Formula, Functional, Remark, 0 K thermochemical limit for the reaction [eV]
reaction NbF4Cl(g) + e⁻ → NbF4⁺(g) + Cl⁻(g) + e⁻, r²SCAN-D4//ωB97X-D3(BJ), not checked against measurements, 8.29